According to band alignment (HSE06, as a correction to r²SCAN+rVV10), the (010) surface plane of Al5Si4C4N5 [Cmc21] (remark: from the mean of two faces 1.6 eV apart; about 0.7 eV less on a face of like energy) has a limiting barrier from rutile TiO2 by HSE06 of -2.84 eV and a barrier for holes from rutile TiO2 by HSE06 of -2.84 eV.

At the band alignment (HSE06, as a correction to r²SCAN+rVV10) level, the (010) surface of ZnInGa2As3Te [Pc] shows a limiting barrier from rutile TiO2 by HSE06 of -3.14 eV, a barrier for holes from rutile TiO2 by HSE06 of -3.14 eV and a barrier for electrons from rutile TiO2 by HSE06 at the most stable face of 0.92 eV.